Calculated properties

crystal; space group; system; theory; remark; Fermi contact term for ⁶⁹Ga [MHz]; Ga-69 dipolar hyperfine constant A_dip (A∥ = A_iso + 2A_dip) [MHz]
alpha-gallium mononitride; -; point defect Ge_N, charge +1, spin 1, about C3v symmetry, nucleus: Ga with 3 N at 1.94 Å and 1 Ge at 2.26 Å, 2.26 Å from the atom with the most spin; DD-PBE0 on HSE06 geometries; the isotropic part lacks core polarization; -55.3; -1.76
β-gallium sesquioxide; C2/m; Ge_Ga–v_Ga center, charge -1, spin 1/2, on the Ga site with 4 O at a mean 1.84 Å and the Ga site with 4 O at a mean 1.84 Å, about Cs symmetry, nucleus: Ga with 4 O at 1.84 Å, 4.23 Å from the atom with the most spin; PBEsol on HSE06 geometries; "this charge is never the stable one; the isotropic part lacks core polarization"; -9.90; 3.41